## GaAu₂La₂ (space group P4/mbm), (100) surface plane, 7.9 Å thick
HSE06 results
remark: doubtful: it includes the strain energy of another functional's geometry
surface energy per unit area: 0.91 J m⁻²